According to r²SCAN+rVV10//rev-vdW-DF2, CH3N(CH2)CH3(ads) → N(CH3)2(ads) + CH2(ads) on Al3Ta(110) with Al termination (remark: not checked against measurements) has an energy of reaction with all species adsorbed separately of -0.33 eV.